Calculated properties

| compound | space group | functional | result |
|---|---|---|---|
| BaSbO2Cl | Cmcm | r²SCAN+rVV10 | electron density-of-states effective mass 1.51 m_e; hole density-of-states effective mass 6.23 m_e; closest approach in energy of the next band to the lowest conduction band in the vicinity of the CBM 0.90 eV; minimum directional electron effective mass 0.53 m_e; m*$_{e}$ along the heaviest axis 1.86 m_e; energy separation between the CBM and the opposite-spin conduction band edge 0.00 eV |
| S$_{4}$SnZn$_{2}$ | I$\bar{4}$, #82 | a calculation of effective masses (r²SCAN on HSE06's structure, without spin-orbit coupling) | electron density-of-states effective mass 0.24 m_e; hole density-of-states effective mass 2.28 m_e; average hole effective mass 0.90 m_e; closest approach in energy of the next band to the lowest conduction band in the vicinity of the CBM 1.34 eV; minimum directional electron effective mass 0.24 m_e; m*$_{e}$ along the heaviest axis 0.28 m_e |
| AsHgLiO$_{4}$ | I$\bar{4}$, #82 | r2SCAN | electron density-of-states effective mass 0.48 m_e; hole density-of-states effective mass 25.19 m_e; closest approach in energy of the next band to the lowest conduction band in the vicinity of the CBM 4.87 eV; minimum directional electron effective mass 0.46 m_e; m*$_{e}$ along the heaviest axis 0.51 m_e; energy separation between the CBM and the opposite-spin conduction band edge 0.00 eV |
| CdMg$_{2}$Se$_{3}$ | Cc, #9 | r²SCAN+rVV10 | electron density-of-states effective mass 0.20 m_e; hole density-of-states effective mass 2.95 m_e; closest approach in energy of the next band to the lowest conduction band in the vicinity of the CBM 1.39 eV; minimum directional electron effective mass 0.20 m_e; m*$_{e}$ along the heaviest axis 0.20 m_e; energy separation between the CBM and the opposite-spin conduction band edge 0.00 eV |
| GeMg$_{2}$N$_{4}$Sn | Pc, #7 | a calculation of effective masses (r²SCAN on HSE06's structure, without spin-orbit coupling) | electron density-of-states effective mass 0.23 m_e; hole density-of-states effective mass 1.65 m_e; average hole effective mass 1.12 m_e; closest approach in energy of the next band to the lowest conduction band in the vicinity of the CBM 2.30 eV; minimum directional electron effective mass 0.23 m_e; m*$_{e}$ along the heaviest axis 0.25 m_e |
| BiS$_{6}$Y$_{3}$ | P2$_{1}$/m, #11 | r²SCAN+rVV10, without spin-orbit coupling, at 300 K | electron density-of-states effective mass 2.24 m_e; hole density-of-states effective mass 1.92 m_e |
| thortveitite-type indium disilicate | - | r²SCAN+rVV10 | electron density-of-states effective mass 0.38 m_e; hole density-of-states effective mass 12.96 m_e; closest approach in energy of the next band to the lowest conduction band in the vicinity of the CBM 3.45 eV; minimum directional electron effective mass 0.37 m_e; m*$_{e}$ along the heaviest axis 0.43 m_e; energy separation between the CBM and the opposite-spin conduction band edge 0.00 eV |
| ordered Mg$_{0.5}$Hg$_{0.5}$Se | P$\bar{4}$m2, #115 | r²SCAN+rVV10, without spin-orbit coupling, at 300 K | electron density-of-states effective mass 0.12 m_e; hole density-of-states effective mass 1.55 m_e |
| bismuth thiophosphate (BiPS$_{4}$) | Ibca, #73 | r²SCAN+rVV10, without spin-orbit coupling, at 300 K | electron density-of-states effective mass 0.54 m_e; hole density-of-states effective mass 3.88 m_e |
| La$_{2}$O$_{4}$Zn | Pnma, #62 | r2SCAN | electron density-of-states effective mass 0.62 m_e; hole density-of-states effective mass 4.84 m_e; closest approach in energy of the next band to the lowest conduction band in the vicinity of the CBM 0.66 eV; minimum directional electron effective mass 0.58 m_e; m*$_{e}$ along the heaviest axis 0.66 m_e; energy separation between the CBM and the opposite-spin conduction band edge 0.00 eV |
| LiGe2N3 | Cmc21 | r²SCAN, without spin-orbit coupling, at 300 K | electron density-of-states effective mass 0.32 m_e; hole density-of-states effective mass 4.17 m_e |
| Ba$_{2}$Bi$_{2}$O$_{5}$ | P2$_{1}$/c, #14 | r²SCAN, without spin-orbit coupling, at 300 K | electron density-of-states effective mass 0.62 m_e; hole density-of-states effective mass 1.74 m_e |
| Cu2MgSiSeS3 | Cm | r2SCAN | electron density-of-states effective mass 0.26 m_e; hole density-of-states effective mass 1.95 m_e; closest approach in energy of the next band to the lowest conduction band in the vicinity of the CBM 0.29 eV; minimum directional electron effective mass 0.25 m_e; m*$_{e}$ along the heaviest axis 0.31 m_e; energy separation between the CBM and the opposite-spin conduction band edge 0.00 eV |
| BGa$_{3}$N$_{4}$ | Cm, #8 | r²SCAN+rVV10 | electron density-of-states effective mass 0.28 m_e; hole density-of-states effective mass 1.13 m_e; closest approach in energy of the next band to the lowest conduction band in the vicinity of the CBM 1.42 eV; minimum directional electron effective mass 0.27 m_e; m*$_{e}$ along the heaviest axis 0.31 m_e; energy separation between the CBM and the opposite-spin conduction band edge 0.00 eV |
| lithium boron nitride (Li$_{3}$BN$_{2}$) | P4$_{2}$/mnm, #136 | r²SCAN+rVV10, without spin-orbit coupling, at 300 K | electron density-of-states effective mass 1.74 m_e; hole density-of-states effective mass 5.33 m_e |
| CuInMgTe$_{3}$ | C222$_{1}$, #20 | r²SCAN+rVV10 | electron density-of-states effective mass 0.12 m_e; hole density-of-states effective mass 1.69 m_e; closest approach in energy of the next band to the lowest conduction band in the vicinity of the CBM 0.40 eV; minimum directional electron effective mass 0.12 m_e; m*$_{e}$ along the heaviest axis 0.16 m_e; energy separation between the CBM and the opposite-spin conduction band edge 0.00 eV |
| GePb$_{4}$Te$_{5}$ | R$\bar{3}$m, #166 | r2SCAN | electron density-of-states effective mass 0.31 m_e; hole density-of-states effective mass 0.36 m_e; r2SCAN-calculated average m$_{h}$* 0.19 m_e; closest approach in energy of the next band to the lowest conduction band in the vicinity of the CBM 0.24 eV; minimum directional electron effective mass 0.20 m_e; m*$_{e}$ along the heaviest axis 0.35 m_e |
| Sc2TeS2 | Immm | r²SCAN+rVV10, without spin-orbit coupling, at 300 K | electron density-of-states effective mass 1.10 m_e; hole density-of-states effective mass 0.39 m_e |
| Cu2CdSiS4 | Pmn21 | a calculation of effective masses (r²SCAN on HSE06+D3's structure, without spin-orbit coupling) | electron density-of-states effective mass 0.25 m_e; hole density-of-states effective mass 1.32 m_e; average hole effective mass 1.14 m_e; closest approach in energy of the next band to the lowest conduction band in the vicinity of the CBM 0.58 eV; minimum directional electron effective mass 0.21 m_e; m*$_{e}$ along the heaviest axis 0.33 m_e |
| MgO$_{4}$Te | P2$_{1}$/c, #14 | r2SCAN | electron density-of-states effective mass 0.45 m_e; hole density-of-states effective mass 1.95 m_e; closest approach in energy of the next band to the lowest conduction band in the vicinity of the CBM 3.02 eV; minimum directional electron effective mass 0.40 m_e; m*$_{e}$ along the heaviest axis 0.57 m_e; energy separation between the CBM and the opposite-spin conduction band edge 0.00 eV |
| Ca2GeO4 | Pbam | r²SCAN+rVV10 | electron density-of-states effective mass 0.42 m_e; hole density-of-states effective mass 2.49 m_e; closest approach in energy of the next band to the lowest conduction band in the vicinity of the CBM 1.25 eV; minimum directional electron effective mass 0.32 m_e; m*$_{e}$ along the heaviest axis 0.55 m_e; energy separation between the CBM and the opposite-spin conduction band edge 0.00 eV |
| LaLu3S6 | P21/m | a calculation of effective masses (r²SCAN on HSE06's structure, without spin-orbit coupling) | electron density-of-states effective mass 0.77 m_e; hole density-of-states effective mass 0.79 m_e; average hole effective mass 0.63 m_e; closest approach in energy of the next band to the lowest conduction band in the vicinity of the CBM 0.65 eV; minimum directional electron effective mass 0.42 m_e; m*$_{e}$ along the heaviest axis 1.37 m_e |
| geikielite (magnesium titanate) | R$\bar{3}$, #148 | r2SCAN | electron density-of-states effective mass 18.39 m_e; hole density-of-states effective mass 15.04 m_e; closest approach in energy of the next band to the lowest conduction band in the vicinity of the CBM 0.03 eV; minimum directional electron effective mass 4.09 m_e; m*$_{e}$ along the heaviest axis 12.62 m_e; energy separation between the CBM and the opposite-spin conduction band edge 0.00 eV |
| Bi3InTa4O16 | P2 | r²SCAN+rVV10 | electron density-of-states effective mass 3.05 m_e; hole density-of-states effective mass 6.95 m_e; closest approach in energy of the next band to the lowest conduction band in the vicinity of the CBM 0.78 eV; minimum directional electron effective mass 1.22 m_e; m*$_{e}$ along the heaviest axis 7.64 m_e; energy separation between the CBM and the opposite-spin conduction band edge 0.00 eV |